Compound; Space group; System; Theory; Remark; Result
monoclinic HfO₂; P2₁/c; Te substitutional on O, oxygen site having 3 hafnium neighbours, mean distance 2.08 Å, excess of spin-up over spin-down worth 1 μB at charge +3 and 0 μB at charge +2, charge +3 relaxed to a metastable form; HSE06; "it has rearranged away from the named sites; one charge is never the lowest (negative U); such energies were too low in their lab check"; "vertical emission energy for radiative capture of an electron by the defect in charge state +3 2.85 eV; E_opt (vertical), electron photoionization to the conduction band from charge +2 4.82 eV"
Si; -; substitutional Mn atom, spin magnetic moments of 2 and 3 μB in charge states +1 and 0, respectively; HSE06; "may be a broken-symmetry spin state; such energies were too low in their lab check"; "vertical emission energy for radiative capture of an electron by the defect in charge state +1 0.77 eV; E_opt (vertical), electron photoionization to the conduction band from charge 0 0.98 eV; vertical PL energy, valence band hole captured by the defect at q = 0 0.16 eV; vertical absorption energy for exciting a valence band electron to the defect at charge +1 0.37 eV"